V₂CS₂ [No. 166], Se atom occupying a S lattice site (Se_S), on 1 of 14 sublattice sites by r2SCAN+rVV10 -> average DOS within approximately ±0.4 eV of the Fermi level 0.354 states/eV per atom
Ag12Zn3Al [P4/mmm] by LDA -> average DOS within approximately ±0.4 eV of the Fermi level 0.295 states/eV per atom
LaZnAl [No. 12] by AM05 -> average DOS within approximately ±0.4 eV of the Fermi level 0.609 states/eV per atom
Zr₄Bi₂Sb [No. 122], Sn atom occupying a Sb lattice site (SnSb), on 1 of 4 sublattice sites by MS0 -> average DOS within approximately ±0.4 eV of the Fermi level 0.714 states/eV per atom
Pt₃Cu₂Al₁₀ [No. 139] by N12 -> average DOS within approximately ±0.4 eV of the Fermi level 0.349 states/eV per atom
Ca3Ag4Al7 [P-1], neutral Al vacancy (10-fold site), 28-atom cell by r2SCAN -> average DOS within approximately ±0.4 eV of the Fermi level 0.386 states/eV per atom
Ta5W5Mo2 [C2/m], neutral Ta vacancy (next to 2 Mo, 6 Ta and 6 W), 36-atom cell by HSE06 -> average DOS within approximately ±0.4 eV of the Fermi level 0.525 states/eV per atom
ordered Ta₀.₆₂₅Nb₀.₃₇₅C [No. 123], neutral C vacancy (VC) (site 4 of 4), cell size N_atoms = 32 by HISS -> average DOS within approximately ±0.4 eV of the Fermi level 0.284 states/eV per atom